Simulation summary

transition-state theory on HSE06-D3(BJ)//r2SCAN+rVV10 run on amorphous HfO₂ with 6.7 OH/nm², reaction O-[C2H6ClSi]* + HfCl4 → O-HfCl3* + [C2H6ClSi]Cl at a full inhibitor layer of dichlorodimethylsilane (bound by SiMe2Cl2 + H* → SiC2H6Cl* + HCl; 3.3 per nm²), 1.19 nm² cell, gas at 10 Pa (remark: not checked against measurements; from a constrained structure, not a true saddle; one patch of a glass that a learned potential made; with estimated vibrations) finished: decadic logarithm of the rate coefficient in s⁻¹ for reaction out of the adsorbed state at 250 °C = -11.0
transition-state theory on optB88-vdW//r2SCAN+rVV10 run on clean W(110) surface, reaction Hf(NEtMe)4 → Hf(NEtMe)3* + NEtMe* (Hf(NEtMe)4 = tetrakis(ethylmethylamido)hafnium) at a full inhibitor layer of aniline (bound by aniline → C6H6N* + ½ H2; 2.7 per nm²), 1.48 nm² cell, gas at 10 Pa (remark: not checked against measurements; from a constrained structure, not a true saddle; the inhibitors move aside, over an unknown barrier; with estimated vibrations) finished: decadic logarithm of the rate coefficient in s⁻¹ for reaction out of the adsorbed state at 250 °C = -22.4
transition-state theory on rev-vdW-DF2//r2SCAN+rVV10 run on clean Ru(0001) surface, reaction Ru(tmm)(CO)3 → C7H5O3Ru* + H* (by C-H scission; Ru(tmm)(CO)3 = tricarbonyl(trimethylenemethane)ruthenium) at a full inhibitor layer of (dimethylamino)dimethyl(octyl)silane (bound by SiMe2(nOct)(NMe2) → SiC12H28N* + ½ H2; 1.9 per nm²), 1.57 nm² cell, gas at 10 Pa (remark: not checked against measurements; an unconfirmed saddle; with estimated vibrations) finished: decadic logarithm of the rate coefficient in s⁻¹ for reaction out of the adsorbed state at 250 °C = 4.4
transition-state theory on HSE06-D3(BJ)//r2SCAN+rVV10 run on amorphous Al2O3 with 7.2 F per nm², reaction [C5H15NSi]* + HfCl4 → [C5H15NSi]·HfCl4 at a full inhibitor layer of (dimethylamino)trimethylsilane (bound by SiMe3(NMe2) → SiMe3(NMe2)*; 0.9 per nm²), 1.11 nm² cell, gas at 10 Pa (remark: not checked against measurements; one patch of a glass that a learned potential made; the slab has a lower form; with estimated vibrations) finished: decadic logarithm of the rate coefficient in s⁻¹ for reaction out of the adsorbed state at 250 °C = -11.2
transition-state theory on optB88-vdW//r2SCAN+rVV10 run on OH/H-terminated Si(100)-(2×1) (one of each per dimer, all OH on the same side of the dimer row), reaction Si-H* + Ru(tmm)(CO)3 → Si-Ru(CO)3(tmm·H)* (Ru(tmm)(CO)3 = tricarbonyl(trimethylenemethane)ruthenium) at a full inhibitor layer of (dimethylamino)trimethylsilane (bound by SiMe3(NMe2) + H* → SiC3H9* + C2H7N; 3.4 per nm²), 1.18 nm² cell, gas at 10 Pa (remark: not checked against measurements; a surface atom is drawn up, over an unknown barrier; an electron may have moved between the precursor and the surface; from a constrained structure, not a true saddle; its electronic state is in doubt; other bonds change too; with estimated vibrations) finished: decadic logarithm of the rate coefficient in s⁻¹ for reaction out of the adsorbed state at 250 °C = -44.4
transition-state theory on ωB97M-V//r2SCAN+rVV10 run on amorphous SiO₂ with 4.1 OH/nm², reaction O-H* + Ru(tmm)(CO)3 → O-Ru(CO)3(tmm·H)* (Ru(tmm)(CO)3 = tricarbonyl(trimethylenemethane)ruthenium) at a full inhibitor layer of phenol (bound by phenol + OH* → C6H5O* + H2O; 4.1 per nm²), less one molecule per cell,, 1.45 nm² cell, gas at 10 Pa (remark: not checked against measurements; from a constrained structure, not a true saddle; one patch of a glass that a learned potential made; the slab has a lower form; with estimated vibrations) finished: decadic logarithm of the rate coefficient in s⁻¹ for reaction out of the adsorbed state at 250 °C = -3.1
transition-state theory on optB88-vdW//r2SCAN+rVV10 run on TiN(100) (clean surface), reaction [C5H7O2]* + MoF6 → F* + [C5H7O2]MoF5* at a full inhibitor layer of acetylacetone (enol) (bound by Hacac → C5H7O2* + ½ H2; 3.4 per nm²), 1.78 nm² cell, gas at 10 Pa (remark: not checked against measurements; each molecule is taken to wait as the bound ion; from a constrained structure, not a true saddle; its electronic state is in doubt; the adsorbed precursor is ionized, so this holds only at about one per cell; with estimated vibrations) finished: decadic logarithm of the rate coefficient in s⁻¹ for reaction out of the adsorbed state at 400 °C = -12.4
transition-state theory on optB88-vdW//r2SCAN+rVV10 run on Mo native oxide, modeled as a-MoO₃ with 4.1 OH/nm², reaction O-H* + HfCl4 → O-HfCl3* + HCl at a full inhibitor layer of bis(dimethylamino)dimethylsilane (bound by SiMe2(NMe2)2 + H* → SiC4H12N* + C2H7N; 2.0 per nm²), 1.46 nm² cell, gas at 10 Pa (remark: not checked against measurements; from a constrained structure, not a true saddle; one patch of a glass that a learned potential made; the products lie above the transition state; the top may be a constrained point on the way into the layer; with estimated vibrations) finished: decadic logarithm of the rate coefficient in s⁻¹ for reaction out of the adsorbed state at 250 °C = 9.6, decadic logarithm of the reaction probability per incident molecule at 250 °C = 0.0